Task: estimate the PET-OMat-S (machine-learned potential) result for Al5Cu3AuAg (Cm, #8) ((100)-plane biaxial strain: -2%).
Answer: volume 15.1 Å³ per atom